crystal, case, method, remark, atomic charge of the reacting Hf atom at the transition state from Bader analysis [e], atomic charge of the reacting F atom at the transition state from Bader analysis [e]
fluorinated (-111) surface of monoclinic HfO2 with 18.3 F atoms per nm², "etch step *HfF5 + *O + HF(g) + H2O(g) → *HfF5-F + *O-H + H2O(g) (HF splitting its H-F bond over HfF5 and O, with H2O as the proton's relay), 1.31 nm² supercell", r²SCAN+rVV10, "other bonds change too; the saddle covers only a later part of the step; the saddle may be that of another motion; the surface is metastable, as it has a lower form", 2.83, -0.69